DFT results

With PBEsol, we obtain for Cu$_3$Y$_3$SeS$_5$ (P31m) an effective mass of electrons of 0.14 m0.
Calculations on GaAl4BP6 (Cm) with r2SCAN yield an effective mass of electrons of 0.36 m0.
With PBEsol, we obtain for CdBeSSe (P$\bar{4}$m2) an effective mass of electrons of 0.18 m0.
With r2SCAN, we obtain for In3Ga2N5 (R3m) (remark: doubtful: the gap is so narrow that the bands may be inverted) an effective mass of electrons of 0.05 m0.
Calculations on LaAlSeS (Pm) with HISS yield an effective mass of electrons of 0.51 m0.
Calculations on LaLuCu$_2$O$_2$Se$_2$ (P4mm) with r2SCAN yield an effective mass of electrons of 0.26 m0.
Calculations on MgAl$_2$HfN$_4$ (P2/m) with r2SCAN yield an effective mass of electrons of 0.37 m0.
With mBJ, we obtain for Sr$_4$S$_3$Se (Pm$\bar{3}$m) an effective mass of electrons of 0.48 m0.
With LDA, we obtain for Li$_3$TaS$_3$Te (R3m) (remark: doubtful) an effective mass of electrons of 1.71 m0.
Calculations on Cd$_2$Zn$_2$S$_3$Se (Pmm2) with LMBJ yield an effective mass of electrons of 0.24 m0.
With r2SCAN+rVV10, we obtain for Cd$_3$ZnSe$_2$Te$_2$ (Amm2) an effective mass of electrons of 0.10 m0.
With LDA, we obtain for KRbLi2ZrTe4 (P2) an effective mass of electrons of 0.88 m0.
With HLE17, we obtain for SrCaBi$_2$B$_2$S$_8$ (Cm) an effective mass of electrons of 0.59 m0.
Calculations on Cd$_2$Be$_2$SSe$_3$ (P3m1) with PBEsol yield an effective mass of electrons of 0.16 m0.
With PBEsol, we obtain for CdBe$_4$S$_2$Se$_3$ (R3m) an effective mass of electrons of 0.38 m0.
With vdW-DF-cx, we obtain for Th$_4$N$_4$I$_3$Br (I4mm) an effective mass of electrons of 0.71 m0.
Calculations on Au$_2$HgSiS$_2$Se$_2$ (Fmm2) with mTASK yield an effective mass of electrons of 0.11 m0.
With r2SCAN, we obtain for InPO$_4$ (I4$_1$/amd) an effective mass of electrons of 0.36 m0.
With r2SCAN, we obtain for MgLa2HfO6 (R-3) (remark: doubtful: two programs disagree under PBEsol) an effective mass of electrons of 2.56 m0.
With r2SCAN, we obtain for Al$_4$GeO$_8$ (C2/m) an effective mass of electrons of 0.43 m0.
Calculations on BaIn$_2$O$_4$ (I4$_1$/amd) with r2SCAN+D3(BJ)-ATM yield an effective mass of electrons of 0.31 m0.
With HLE17, we obtain for MgGa2GeN4 (I-4) an effective mass of electrons of 0.21 m0.
Calculations on Ba$_3$STe$_2$ (P$\bar{3}$m1) with r2SCAN yield an effective mass of electrons of 0.41 m0.
Calculations on Rb3ClBr2 (P-3m1) with rSCAN yield an effective mass of electrons of 0.40 m0.